Simulation summary

Task: estimate the G0W0@ωB97X-D3(BJ)//ωB97X-D3(BJ) result for gaseous SiH3(NMe2) (name: (dimethylamino)silane).
Answer: binding energy of occupied level 7 (counted from the highest, with levels of like energy grouped) 15.6 eV, binding energy of occupied level 8 (counted from the highest, with levels of like energy grouped) 15.8 eV and binding energy of occupied level 9 (counted from the highest, with levels of like energy grouped) 18.0 eV

Q: What does G0W0@ωB97X-D3(BJ)//ωB97X-D3(BJ) give for gaseous SeBr2 (name: selenium dibromide) (remark: not checked against measurements)?
A: The binding energy of occupied level 7 (counted from the highest, with levels of like energy grouped) is 21.1 eV, the binding energy of occupied level 8 (counted from the highest, with levels of like energy grouped) is 24.7 eV and the binding energy of occupied level 9 (counted from the highest, with levels of like energy grouped) is 26.0 eV.

Task: estimate the G0W0@ωB97X-D3(BJ)//ωB97X-D3(BJ) result for gaseous IrMe(CO)3 (name: tricarbonyl(methyl)iridium) (remark: not checked against measurements).
Answer: binding energy of occupied level 7 (counted from the highest, with levels of like energy grouped) 13.6 eV, binding energy of occupied level 8 (counted from the highest, with levels of like energy grouped) 15.2 eV, binding energy of occupied level 9 (counted from the highest, with levels of like energy grouped) 16.0 eV, binding energy of occupied level 10 (counted from the highest, with levels of like energy grouped) 16.5 eV, binding energy of occupied level 11 (counted from the highest, with levels of like energy grouped) 16.8 eV and binding energy of occupied level 12 (counted from the highest, with levels of like energy grouped) 17.7 eV

Q: What does G0W0@ωB97X-D3(BJ)//ωB97X-D3(BJ) give for gaseous LaCl2(OEt) (name: dichloro(ethoxo)lanthanum) (remark: not checked against measurements)?
A: The binding energy of occupied level 7 (counted from the highest, with levels of like energy grouped) is 13.5 eV, the binding energy of occupied level 8 (counted from the highest, with levels of like energy grouped) is 14.2 eV, the binding energy of occupied level 9 (counted from the highest, with levels of like energy grouped) is 15.6 eV, the binding energy of occupied level 10 (counted from the highest, with levels of like energy grouped) is 16.2 eV, the binding energy of occupied level 11 (counted from the highest, with levels of like energy grouped) is 20.2 eV and the binding energy of occupied level 12 (counted from the highest, with levels of like energy grouped) is 22.8 eV.

Task: estimate the G0W0@ωB97X-D3(BJ)//ωB97X-D3(BJ) result for gaseous MoSF2 (name: difluorosulfidomolybdenum) (remark: not checked against measurements).
Answer: binding energy of occupied level 7 (counted from the highest, with levels of like energy grouped) 12.3 eV, binding energy of occupied level 8 (counted from the highest, with levels of like energy grouped) 14.8 eV, binding energy of occupied level 9 (counted from the highest, with levels of like energy grouped) 15.3 eV, binding energy of occupied level 10 (counted from the highest, with levels of like energy grouped) 15.6 eV, binding energy of occupied level 11 (counted from the highest, with levels of like energy grouped) 16.2 eV and binding energy of occupied level 12 (counted from the highest, with levels of like energy grouped) 21.4 eV

Task: estimate the G0W0@ωB97X-D3(BJ)//ωB97X-D3(BJ) result for gaseous BMe3(NMe3) (name: trimethyl(trimethylamine)boron).
Answer: binding energy of occupied level 7 (counted from the highest, with levels of like energy grouped) 14.4 eV, binding energy of occupied level 8 (counted from the highest, with levels of like energy grouped) 15.1 eV, binding energy of occupied level 9 (counted from the highest, with levels of like energy grouped) 16.8 eV and binding energy of occupied level 10 (counted from the highest, with levels of like energy grouped) 17.6 eV

Task: estimate the G0W0@ωB97X-D3(BJ)//ωB97X-D3(BJ) result for gaseous Hf(OMe)4(NMe3) (name: tetramethoxo(trimethylamine)hafnium) (remark: not checked against measurements).
Answer: binding energy of occupied level 7 (counted from the highest, with levels of like energy grouped) 13.5 eV, binding energy of occupied level 8 (counted from the highest, with levels of like energy grouped) 14.3 eV, binding energy of occupied level 9 (counted from the highest, with levels of like energy grouped) 14.5 eV, binding energy of occupied level 10 (counted from the highest, with levels of like energy grouped) 14.8 eV, binding energy of occupied level 11 (counted from the highest, with levels of like energy grouped) 14.9 eV and binding energy of occupied level 12 (counted from the highest, with levels of like energy grouped) 14.9 eV

Task: estimate the G0W0@ωB97X-D3(BJ)//ωB97X-D3(BJ) result for gaseous Ir(acac)(CO) (name: (acetylacetonato)(carbonyl)iridium) (remark: not checked against measurements).
Answer: binding energy of occupied level 7 (counted from the highest, with levels of like energy grouped) 12.1 eV, binding energy of occupied level 8 (counted from the highest, with levels of like energy grouped) 13.2 eV, binding energy of occupied level 9 (counted from the highest, with levels of like energy grouped) 13.6 eV, binding energy of occupied level 10 (counted from the highest, with levels of like energy grouped) 14.1 eV, binding energy of occupied level 11 (counted from the highest, with levels of like energy grouped) 14.3 eV and binding energy of occupied level 12 (counted from the highest, with levels of like energy grouped) 14.7 eV

Task: estimate the G0W0@ωB97X-D3(BJ)//ωB97X-D3(BJ) result for gaseous c-C4F8 (name: octafluorocyclobutane).
Answer: binding energy of occupied level 7 (counted from the highest, with levels of like energy grouped) 19.6 eV

Task: estimate the G0W0@ωB97X-D3(BJ)//ωB97X-D3(BJ) result for gaseous CoCp (name: (cyclopentadienyl)cobalt) (remark: not checked against measurements).
Answer: binding energy of occupied level 7 (counted from the highest, with levels of like energy grouped) 10.1 eV, binding energy of occupied level 8 (counted from the highest, with levels of like energy grouped) 12.7 eV, binding energy of occupied level 9 (counted from the highest, with levels of like energy grouped) 12.9 eV, binding energy of occupied level 10 (counted from the highest, with levels of like energy grouped) 13.4 eV, binding energy of occupied level 11 (counted from the highest, with levels of like energy grouped) 13.5 eV and binding energy of occupied level 12 (counted from the highest, with levels of like energy grouped) 17.2 eV

Task: estimate the G0W0@ωB97X-D3(BJ)//ωB97X-D3(BJ) result for gaseous TaMeCl4 (name: tetrachloro(methyl)tantalum) (remark: not checked against measurements).
Answer: binding energy of occupied level 7 (counted from the highest, with levels of like energy grouped) 13.7 eV, binding energy of occupied level 8 (counted from the highest, with levels of like energy grouped) 13.8 eV, binding energy of occupied level 9 (counted from the highest, with levels of like energy grouped) 14.2 eV, binding energy of occupied level 10 (counted from the highest, with levels of like energy grouped) 14.7 eV, binding energy of occupied level 11 (counted from the highest, with levels of like energy grouped) 14.9 eV and binding energy of occupied level 12 (counted from the highest, with levels of like energy grouped) 15.2 eV

Task: estimate the G0W0@ωB97X-D3(BJ)//ωB97X-D3(BJ) result for gaseous RuO (name: ruthenium monoxide) (remark: not checked against measurements).
Answer: binding energy of occupied level 7 (counted from the highest, with levels of like energy grouped) 12.0 eV, binding energy of occupied level 8 (counted from the highest, with levels of like energy grouped) 13.4 eV, binding energy of occupied level 9 (counted from the highest, with levels of like energy grouped) 13.6 eV, binding energy of occupied level 10 (counted from the highest, with levels of like energy grouped) 26.2 eV and binding energy of occupied level 11 (counted from the highest, with levels of like energy grouped) 28.0 eV

Task: estimate the G0W0@ωB97X-D3(BJ)//ωB97X-D3(BJ) result for gaseous ReO2(OH) (name: hydroxodioxorhenium) (remark: not checked against measurements).
Answer: binding energy of occupied level 7 (counted from the highest, with levels of like energy grouped) 14.7 eV, binding energy of occupied level 8 (counted from the highest, with levels of like energy grouped) 15.2 eV, binding energy of occupied level 9 (counted from the highest, with levels of like energy grouped) 15.9 eV, binding energy of occupied level 10 (counted from the highest, with levels of like energy grouped) 19.5 eV, binding energy of occupied level 11 (counted from the highest, with levels of like energy grouped) 29.0 eV and binding energy of occupied level 12 (counted from the highest, with levels of like energy grouped) 29.6 eV

Q: What does G0W0@ωB97X-D3(BJ)//ωB97X-D3(BJ) give for gaseous RuH2Cl (name: chlorodihydridoruthenium) (remark: not checked against measurements; a species has a lower, rearranged form)?
A: The binding energy of occupied level 7 (counted from the highest, with levels of like energy grouped) is 11.9 eV, the binding energy of occupied level 8 (counted from the highest, with levels of like energy grouped) is 12.0 eV, the binding energy of occupied level 9 (counted from the highest, with levels of like energy grouped) is 12.3 eV, the binding energy of occupied level 10 (counted from the highest, with levels of like energy grouped) is 12.3 eV, the binding energy of occupied level 11 (counted from the highest, with levels of like energy grouped) is 12.4 eV and the binding energy of occupied level 12 (counted from the highest, with levels of like energy grouped) is 12.4 eV.

Task: estimate the G0W0@ωB97X-D3(BJ)//ωB97X-D3(BJ) result for gaseous Fe(chd)(CO)3 (name: tricarbonyl(1,3-cyclohexadiene)iron) (remark: not checked against measurements).
Answer: binding energy of occupied level 7 (counted from the highest, with levels of like energy grouped) 12.1 eV, binding energy of occupied level 8 (counted from the highest, with levels of like energy grouped) 12.8 eV, binding energy of occupied level 9 (counted from the highest, with levels of like energy grouped) 13.9 eV, binding energy of occupied level 10 (counted from the highest, with levels of like energy grouped) 14.3 eV, binding energy of occupied level 11 (counted from the highest, with levels of like energy grouped) 14.5 eV and binding energy of occupied level 12 (counted from the highest, with levels of like energy grouped) 14.7 eV

Q: What does G0W0@ωB97X-D3(BJ)//ωB97X-D3(BJ) give for gaseous InMe(OSiH3) (name: methyl(siloxo)indium) (remark: not checked against measurements)?
A: The binding energy of occupied level 7 (counted from the highest, with levels of like energy grouped) is 12.8 eV, the binding energy of occupied level 8 (counted from the highest, with levels of like energy grouped) is 14.0 eV, the binding energy of occupied level 9 (counted from the highest, with levels of like energy grouped) is 14.4 eV, the binding energy of occupied level 10 (counted from the highest, with levels of like energy grouped) is 14.4 eV, the binding energy of occupied level 11 (counted from the highest, with levels of like energy grouped) is 14.5 eV and the binding energy of occupied level 12 (counted from the highest, with levels of like energy grouped) is 17.3 eV.

Task: estimate the G0W0@ωB97X-D3(BJ)//ωB97X-D3(BJ) result for gaseous NiCl2(thf) (name: dichloro(tetrahydrofuran)nickel) (remark: not checked against measurements).
Answer: binding energy of occupied level 7 (counted from the highest, with levels of like energy grouped) 11.2 eV, binding energy of occupied level 8 (counted from the highest, with levels of like energy grouped) 11.4 eV, binding energy of occupied level 9 (counted from the highest, with levels of like energy grouped) 11.4 eV, binding energy of occupied level 10 (counted from the highest, with levels of like energy grouped) 11.5 eV, binding energy of occupied level 11 (counted from the highest, with levels of like energy grouped) 11.7 eV and binding energy of occupied level 12 (counted from the highest, with levels of like energy grouped) 11.7 eV

Task: estimate the G0W0@ωB97X-D3(BJ)//ωB97X-D3(BJ) result for gaseous RhH(PF3)3 (name: hydridotris(trifluorophosphine)rhodium) (remark: not checked against measurements).
Answer: binding energy of occupied level 7 (counted from the highest, with levels of like energy grouped) 14.2 eV, binding energy of occupied level 8 (counted from the highest, with levels of like energy grouped) 14.9 eV, binding energy of occupied level 9 (counted from the highest, with levels of like energy grouped) 16.2 eV, binding energy of occupied level 10 (counted from the highest, with levels of like energy grouped) 16.6 eV, binding energy of occupied level 11 (counted from the highest, with levels of like energy grouped) 17.7 eV and binding energy of occupied level 12 (counted from the highest, with levels of like energy grouped) 18.8 eV

Task: estimate the G0W0@ωB97X-D3(BJ)//ωB97X-D3(BJ) result for gaseous GaMe(nPr) (name: methyl(propyl)gallium) (remark: not checked against measurements).
Answer: binding energy of occupied level 7 (counted from the highest, with levels of like energy grouped) 13.0 eV, binding energy of occupied level 8 (counted from the highest, with levels of like energy grouped) 13.7 eV, binding energy of occupied level 9 (counted from the highest, with levels of like energy grouped) 13.9 eV, binding energy of occupied level 10 (counted from the highest, with levels of like energy grouped) 15.2 eV, binding energy of occupied level 11 (counted from the highest, with levels of like energy grouped) 15.8 eV and binding energy of occupied level 12 (counted from the highest, with levels of like energy grouped) 19.3 eV

Task: estimate the G0W0@ωB97X-D3(BJ)//ωB97X-D3(BJ) result for gaseous GeF4(NMe3) (name: tetrafluoro(trimethylamine)germanium).
Answer: binding energy of occupied level 7 (counted from the highest, with levels of like energy grouped) 15.0 eV, binding energy of occupied level 8 (counted from the highest, with levels of like energy grouped) 15.6 eV, binding energy of occupied level 9 (counted from the highest, with levels of like energy grouped) 15.7 eV, binding energy of occupied level 10 (counted from the highest, with levels of like energy grouped) 16.8 eV, binding energy of occupied level 11 (counted from the highest, with levels of like energy grouped) 17.4 eV and binding energy of occupied level 12 (counted from the highest, with levels of like energy grouped) 18.1 eV

Q: What does G0W0@ωB97X-D3(BJ)//ωB97X-D3(BJ) give for gaseous Co(allyl) (name: (allyl)cobalt) (remark: not checked against measurements)?
A: The binding energy of occupied level 7 (counted from the highest, with levels of like energy grouped) is 9.7 eV, the binding energy of occupied level 8 (counted from the highest, with levels of like energy grouped) is 9.9 eV, the binding energy of occupied level 9 (counted from the highest, with levels of like energy grouped) is 11.1 eV, the binding energy of occupied level 10 (counted from the highest, with levels of like energy grouped) is 11.2 eV, the binding energy of occupied level 11 (counted from the highest, with levels of like energy grouped) is 12.7 eV and the binding energy of occupied level 12 (counted from the highest, with levels of like energy grouped) is 12.8 eV.

Q: What does G0W0@ωB97X-D3(BJ)//ωB97X-D3(BJ) give for gaseous SnH(OMe)2 (name: hydridodimethoxotin) (remark: not checked against measurements)?
A: The binding energy of occupied level 7 (counted from the highest, with levels of like energy grouped) is 12.9 eV, the binding energy of occupied level 8 (counted from the highest, with levels of like energy grouped) is 13.4 eV, the binding energy of occupied level 9 (counted from the highest, with levels of like energy grouped) is 14.8 eV, the binding energy of occupied level 10 (counted from the highest, with levels of like energy grouped) is 15.1 eV, the binding energy of occupied level 11 (counted from the highest, with levels of like energy grouped) is 15.4 eV and the binding energy of occupied level 12 (counted from the highest, with levels of like energy grouped) is 15.5 eV.

Q: What does G0W0@ωB97X-D3(BJ)//ωB97X-D3(BJ) give for gaseous CoCp(CNMe) (name: (cyclopentadienyl)(methyl isocyanide)cobalt) (remark: not checked against measurements)?
A: The binding energy of occupied level 7 (counted from the highest, with levels of like energy grouped) is 8.0 eV, the binding energy of occupied level 8 (counted from the highest, with levels of like energy grouped) is 8.2 eV, the binding energy of occupied level 9 (counted from the highest, with levels of like energy grouped) is 8.2 eV, the binding energy of occupied level 10 (counted from the highest, with levels of like energy grouped) is 9.3 eV, the binding energy of occupied level 11 (counted from the highest, with levels of like energy grouped) is 9.6 eV and the binding energy of occupied level 12 (counted from the highest, with levels of like energy grouped) is 12.3 eV.

Task: estimate the G0W0@ωB97X-D3(BJ)//ωB97X-D3(BJ) result for gaseous YOF (name: fluorooxoyttrium) (remark: not checked against measurements).
Answer: binding energy of occupied level 7 (counted from the highest, with levels of like energy grouped) 32.7 eV and binding energy of occupied level 8 (counted from the highest, with levels of like energy grouped) 34.5 eV

Task: estimate the G0W0@ωB97X-D3(BJ)//ωB97X-D3(BJ) result for gaseous GeBrI (name: bromoiodogermylene).
Answer: binding energy of occupied level 7 (counted from the highest, with levels of like energy grouped) 16.5 eV

Q: What does G0W0@ωB97X-D3(BJ)//ωB97X-D3(BJ) give for gaseous Ta(NEtMe)3 (name: tris(ethylmethylamido)tantalum) (remark: not checked against measurements)?
A: The binding energy of occupied level 7 (counted from the highest, with levels of like energy grouped) is 12.6 eV, the binding energy of occupied level 8 (counted from the highest, with levels of like energy grouped) is 13.0 eV, the binding energy of occupied level 9 (counted from the highest, with levels of like energy grouped) is 13.3 eV, the binding energy of occupied level 10 (counted from the highest, with levels of like energy grouped) is 13.8 eV, the binding energy of occupied level 11 (counted from the highest, with levels of like energy grouped) is 14.0 eV and the binding energy of occupied level 12 (counted from the highest, with levels of like energy grouped) is 14.5 eV.

Q: What does G0W0@ωB97X-D3(BJ)//ωB97X-D3(BJ) give for gaseous HfCl4(NCMe) (name: (acetonitrile)tetrachlorohafnium) (remark: not checked against measurements)?
A: The binding energy of occupied level 7 (counted from the highest, with levels of like energy grouped) is 13.3 eV, the binding energy of occupied level 8 (counted from the highest, with levels of like energy grouped) is 14.4 eV, the binding energy of occupied level 9 (counted from the highest, with levels of like energy grouped) is 16.6 eV, the binding energy of occupied level 10 (counted from the highest, with levels of like energy grouped) is 17.5 eV, the binding energy of occupied level 11 (counted from the highest, with levels of like energy grouped) is 18.9 eV and the binding energy of occupied level 12 (counted from the highest, with levels of like energy grouped) is 23.9 eV.

Q: What does G0W0@ωB97X-D3(BJ)//ωB97X-D3(BJ) give for gaseous GeMe3(NSi2H6) (name: (disilylamino)trimethylgermane)?
A: The binding energy of occupied level 7 (counted from the highest, with levels of like energy grouped) is 13.1 eV, the binding energy of occupied level 8 (counted from the highest, with levels of like energy grouped) is 13.2 eV, the binding energy of occupied level 9 (counted from the highest, with levels of like energy grouped) is 14.1 eV, the binding energy of occupied level 10 (counted from the highest, with levels of like energy grouped) is 14.5 eV, the binding energy of occupied level 11 (counted from the highest, with levels of like energy grouped) is 14.9 eV and the binding energy of occupied level 12 (counted from the highest, with levels of like energy grouped) is 16.1 eV.

Q: What does G0W0@ωB97X-D3(BJ)//ωB97X-D3(BJ) give for gaseous ScCl2(SH) (name: dichloro(sulfanyl)scandium) (remark: not checked against measurements)?
A: The binding energy of occupied level 7 (counted from the highest, with levels of like energy grouped) is 14.2 eV, the binding energy of occupied level 8 (counted from the highest, with levels of like energy grouped) is 22.1 eV and the binding energy of occupied level 9 (counted from the highest, with levels of like energy grouped) is 24.4 eV.

Task: estimate the G0W0@ωB97X-D3(BJ)//ωB97X-D3(BJ) result for gaseous Mo(NtBu)2Cl (name: bis(tert-butylimido)chloromolybdenum) (remark: not checked against measurements).
Answer: binding energy of occupied level 7 (counted from the highest, with levels of like energy grouped) 12.2 eV, binding energy of occupied level 8 (counted from the highest, with levels of like energy grouped) 12.5 eV, binding energy of occupied level 9 (counted from the highest, with levels of like energy grouped) 12.8 eV, binding energy of occupied level 10 (counted from the highest, with levels of like energy grouped) 13.0 eV, binding energy of occupied level 11 (counted from the highest, with levels of like energy grouped) 13.3 eV and binding energy of occupied level 12 (counted from the highest, with levels of like energy grouped) 14.1 eV

Task: estimate the G0W0@ωB97X-D3(BJ)//ωB97X-D3(BJ) result for gaseous ScH(NEtMe)2 (name: bis(ethylmethylamido)hydridoscandium) (remark: not checked against measurements).
Answer: binding energy of occupied level 7 (counted from the highest, with levels of like energy grouped) 12.6 eV, binding energy of occupied level 8 (counted from the highest, with levels of like energy grouped) 12.9 eV, binding energy of occupied level 9 (counted from the highest, with levels of like energy grouped) 13.4 eV, binding energy of occupied level 10 (counted from the highest, with levels of like energy grouped) 13.8 eV, binding energy of occupied level 11 (counted from the highest, with levels of like energy grouped) 14.4 eV and binding energy of occupied level 12 (counted from the highest, with levels of like energy grouped) 14.7 eV

Task: estimate the G0W0@ωB97X-D3(BJ)//ωB97X-D3(BJ) result for gaseous C7F8 (name: octafluorotoluene).
Answer: binding energy of occupied level 7 (counted from the highest, with levels of like energy grouped) 16.5 eV, binding energy of occupied level 8 (counted from the highest, with levels of like energy grouped) 17.1 eV, binding energy of occupied level 9 (counted from the highest, with levels of like energy grouped) 17.7 eV, binding energy of occupied level 10 (counted from the highest, with levels of like energy grouped) 18.4 eV, binding energy of occupied level 11 (counted from the highest, with levels of like energy grouped) 18.4 eV and binding energy of occupied level 12 (counted from the highest, with levels of like energy grouped) 19.0 eV